{"formula": "near-interface Si dangling bond (three N neighbours) with an extra O, Si3N4 on polar-face GaN", "case": "1.0 Å inside the a-Si3N4 layer, measured from interface 2 with the N-face (000-1) of GaN", "xc": "HISS", "remark": "one site in one model; a lower structure may be missing; the passivant also bonds to other atoms; its rebonding leaves an atom further out short of a bond; the same calculation in HSE06 missed its lab check", "+1/-1 CTL relative to the GaN VBM [eV]": 2.24}
{"formula": "Si on Ga's site near the interface of SiO2 on the polar faces of GaN", "case": "3.3 Å into the GaN from interface 1, the Ga face, (0001), of GaN against SiO2", "xc": "HISS", "remark": "one site in one model; the same calculation in HSE06 missed its lab check", "+1/0 CTL relative to the GaN VBM [eV]": 3.42}